Compound & Space group & System & measured & Functional & Remark & Result \\
\hline
P & - & sheet, under +0.8% of biaxial strain in its plane & - & GGA-PBE & - & conduction band minimum below the vacuum level 4.11 eV \\
TaNbN2 & P-6m2 & neutral Nb-on-Ta antisite, 48-atom cell, from the pure elements & - & AM05 & doubtful: it includes the strain energy of another functional's geometry & formation energy -0.15 eV \\
ordered Sn0.5Ge0.5S2 & I41/a, No. 88 & sheet, 2 layers & - & r2SCAN+D3(BJ) & - & VBM depth below vacuum 6.10 eV \\
YSc2In2N5 & R3m, No. 160 & substitutional C impurity at the N site (C_N) (site 3 of 5), 20% C & - & GGA-PBE & - & cell length a 3.333 Å; cell length c 40.71 Å; mean dopant–neighbour distance over the 6 closest atoms 2.434 Å; ΔV/V (per-atom volumes) 2.323 % \\
(1 1 0)-oriented IrCo2Ni surface & Pmmm, No. 47 & 8.4 Å film & - & CHGNet 0.3.0 (machine-learned potential) & not the ground state & surface formation energy 1.45 J m⁻² \\
alpha-NiS & - & - & - & WC & doubtful & average vF 3.517 10⁵ m/s \\
MnP-type IrSi & Pnma & (001) surface, 12.5 Å film & - & GGA-PBEsol & - & mean distance to the closest neighbouring atom 2.393 Å; film thickness measured between the outermost atomic centers 11.35 Å; minimum interatomic distance 2.377 Å \\
(11-20)-oriented Pb2SnS2Se surface & P3m1, No. 156 & 6.4 Å film & - & GGA-PBE & - & mean distance to the closest neighbouring atom 2.654 Å; film thickness measured between the outermost atomic centers 4.163 Å; minimum interatomic distance 2.531 Å \\
(1 0 0)-oriented InAl2P3 surface & Imm2, No. 44 & 5.9 Å film & - & HSE06@PBE & - & theoretical band-gap energy 1.27 eV \\
CdGeBr6 & R3, No. 146 & sheet, 2 layers & - & HSE06@PBE & - & theoretical direct gap Eg,dir 2.541 eV \\
IrCoCu2Al4 & Cmm2, No. 35 & substitutional Fe impurity at the Co site (Fe_Co), 1 in 4 & - & r²SCAN & - & electronic density of states near the Fermi level (within about 0.4 eV) 0.114 states/eV per atom \\
LaYO3 & P3m1 & neutral O vacancy (12-fold site), 30-atom cell & - & r²SCAN & - & mean outward relaxation of the nearest neighbours around the defect 0.025 Å; maximum atomic displacement in the host lattice 0.084 Å \\
Pd2Ni3 & C2/m & (100) surface, 7.3 Å film & - & GGA-PBEsol & - & electron work function 5.02 eV \\
(10-10)-oriented RuCo surface & P-3m1, No. 164 & 9.2 Å film & - & GGA-PBEsol & - & electronic density of states near the Fermi level (within about 0.2 eV) 1.212 states/eV per atom; spin polarisation in the vicinity of the Fermi level -12.40 %; maximum local spin moment 1.796 Bohr magnetons \\
(0 1 0)-oriented orthorhombic BaCl2 surface & - & 7.0 Å film & - & PBE0@PBE & - & theoretical band-gap energy 7.29 eV \\
(0 0 1)-oriented trirutile Fe2TeO6 surface & - & 17.9 Å film & - & PBE+U & not the ground state & maximum local spin moment 4.180 Bohr magnetons \\
HfSn2Se6 & C2/m, No. 12 & sheet, 1 layer & - & GLLB-SC & - & theoretical band-gap energy 0.95 eV \\
ordered Ge0.3Si0.7 & Imm2, No. 44 & - & Ge0.3Si0.7 (alloy, amorphous): optical gap 1.5 eV (film, hydrogenated (a-Si1-xGex:H)) & r2SCAN+rVV10 & - & theoretical largest energy gap near the Fermi level 0.764 eV; theoretical E_gap (HOMO-LUMO) 0.764 eV \\
Li2PbMgP2O8 & P-3, No. 147 & substitutional N impurity at the O site (N_O) (2-fold site), 12.5% N & - & GGA-PBE & - & cell length a 5.056 Å; cell length c 7.182 Å; average nearest-neighbor distance at the doped site 1.660 Å; ΔV/V (per-atom volumes) 2.214 % \\
In4PAs2Sb & R3m & Si substituting for Sb, 1 in 4 & - & r²SCAN & doubtful & energy of substitution 0.92 eV \\
Ru7Rh3 & P3m1, No. 156 & substitutional Fe impurity at the Rh site (Fe_Rh) (site 2 of 3), 11.1% Fe & - & GGA-PBEsol & - & electronic density of states near the Fermi level (within about 0.4 eV) 0.942 states/eV per atom; spin polarisation in the vicinity of the Fermi level 2.36 %; net μ_spin per cell 1.517 Bohr magnetons; maximum local spin moment 2.271 Bohr magnetons \\
NbSSe & P63mc & sheet, 3 layers & - & PBE+D3(BJ) & doubtful & electron work function 5.63 eV \\
ordered InP0.5Sb0.5 & R3m, No. 160 & substitutional Sn impurity at the Sb site (Sn_Sb), 1 in 7 & - & LDA & - & electronic density of states near the Fermi level (within about 0.4 eV) 0.156 states/eV per atom \\
TiAl2 & I41/amd & - & - & GGA-PBEsol & - & electronic density of states near the Fermi level (within about 0.4 eV) 0.454 states/eV per atom \\
ordered Cd0.75Zn0.125Hg0.125Se & P1, No. 1 & - & - & PBE+D3(BJ) & doubtful: it includes the strain energy of another functional's geometry & Cd3ZnSe4–Cd3HgSe4 mixing energy (Pc endmembers as reference) -0.944 meV atom⁻¹ \\
InGa3Al2P2As4 & P1 & - & - & PBE+D3 & - & theoretical largest energy gap near the Fermi level 1.055 eV; theoretical E_gap (HOMO-LUMO) 1.055 eV \\
In4GaAlN6 & P3m1, No. 156 & neutral N monovacancy (V_N) (site 6 of 6), 36-atom cell, from the pure elements & - & SevenNet-0 (machine-learned potential) & - & formation energy 0.97 eV \\
(1 0 0)-oriented ordered PdTe0.5Se1.5 surface & P21, No. 4 & 12.1 Å film & - & SevenNet-l3i5 (machine-learned potential) & - & surface formation energy 0.23 J m⁻² \\
Pt2AuAg & P2/m, No. 10 & substitutional Ga impurity at the Au site (Ga_Au), 25% Ga & - & optB88-vdW & - & electronic density of states near the Fermi level (within about 0.4 eV) 0.476 states/eV per atom \\
Bi2Te2Se & R-3m, No. 166 & - & - & PBE+D3(BJ) & - & V/N 31.7 Å^3/atom \\
Hf2Ti2NbN5 & Imm2 & (010) surface, 4.4 Å film & - & GGA-PBEsol & - & mean distance to the closest neighbouring atom 2.125 Å; film thickness measured between the outermost atomic centers 2.648 Å; minimum interatomic distance 2.089 Å \\
Heusler NbRu2Al & - & neutral Al monovacancy (V_Al), 32-atom cell, from the pure elements & - & SCAN & doubtful: it includes the strain energy of another functional's geometry & formation energy 5.41 eV \\